Calculated properties

Crystal & Symmetry & System & Method & Magnetic moment per atom [Bohr magnetons per atom] \\
\hline
tetragonal CrN$_{5}$Ti$_{2}$Zr$_{2}$ & I4/mmm & (110) surface, 6.6 Å thick film & r2SCAN+rVV10 & 0.32 \\